Computed values

crystal  case  functional  remark  result
gaseous CoCp(C2Me2)  name: (2-butyne)(cyclopentadienyl)cobalt  ωB97X-D3(BJ)  a ground state's spin is unsure  shortest centre–ligand Co–C bond distance 1.904 Å; longest Co(center)–C(ligand) distance 2.287 Å; C2Me2-Co-Cp angle 179 degrees
gaseous Co(CF3)(CO)3⁻  doublet, anion of: tricarbonyl(trifluoromethyl)cobalt  ωB97X-D3(BJ)  -  shortest centre–ligand Co–C bond distance 1.782 Å; longest Co(center)–C(ligand) distance 2.027 Å; smallest C–Co–C bond angle 101 degrees; ∠(C–Co–C)_max 135 degrees